First-principles data

Formula  Symmetry  Method  Peak n-type ZT at 600 K with the lattice thermal conductivity scaled from 300 K
arsenopyrite-type RuSbTe  P21/c  derived from AMSET without the carriers' screening of phonons (r2SCAN's bands fitted to HSE06's, with spin-orbit coupling), and from the phonons' Boltzmann equation (r2SCAN+rVV10)  0.239
Zn8TeSe7  F-43m  derived from AMSET without the carriers' screening of phonons (r2SCAN's bands fitted to HSE06's, with spin-orbit coupling), and from the phonons' Boltzmann equation (r2SCAN)  0.0431
trigonal ordered Cd₀.₂Zn₀.₈Te  P3m1, no. 156  derived from AMSET without the carriers' screening of phonons (r2SCAN's bands fitted to HSE06's, with spin-orbit coupling), and from the phonons' Boltzmann equation (r2SCAN)  0.077
Ba2ZnAs2  Ibam  derived from AMSET without the carriers' screening of phonons (r2SCAN's bands fitted to HSE06's, with spin-orbit coupling), and from the phonons' Boltzmann equation (r2SCAN)  0.3581
tetragonal Ag₂MgGeS₄  I-4, no. 82  derived from AMSET without the carriers' screening of phonons (r2SCAN's bands fitted to HSE06's, with spin-orbit coupling), and from the phonons' Boltzmann equation (r2SCAN+rVV10)  0.54
kesterite-type Cu₂ZnGeS₄  -  derived from AMSET without the carriers' screening of phonons (r2SCAN's bands fitted to HSE06's, with spin-orbit coupling), and from the phonons' Boltzmann equation (r2SCAN)  0.146
tetragonal LiAlTe₂  I-42d, no. 122  derived from AMSET without the carriers' screening of phonons (r2SCAN's bands fitted to HSE06's, with spin-orbit coupling), and from the phonons' Boltzmann equation (r2SCAN+rVV10)  0.258
CsGaS₂-mC16  -  derived from AMSET without the carriers' screening of phonons (r2SCAN's bands fitted to HSE06's, with spin-orbit coupling), and from the phonons' Boltzmann equation (r2SCAN)  0.214
tetragonal Ag₂MgSiSe₄  I-4, no. 82  derived from AMSET without the carriers' screening of phonons (r2SCAN's bands fitted to HSE06's, with spin-orbit coupling), and from the phonons' Boltzmann equation (r2SCAN+rVV10)  0.64
monoclinic Cs₃Bi₇Se₁₂  Cm, no. 8  derived from AMSET without the carriers' screening of phonons (r2SCAN's bands fitted to HSE06's, with spin-orbit coupling), and from the phonons' Boltzmann equation (r2SCAN)  0.378
monoclinic PS₂  P2₁, no. 4  derived from AMSET without the carriers' screening of phonons (r2SCAN's bands fitted to HSE06's, with spin-orbit coupling), and from the phonons' Boltzmann equation (r2SCAN+rVV10)  0.528
orthorhombic Ba₄In₆O₁₃  Iba2, no. 45  derived from AMSET without the carriers' screening of phonons (r2SCAN's bands fitted to HSE06's, with spin-orbit coupling), and from the phonons' Boltzmann equation (r2SCAN)  0.079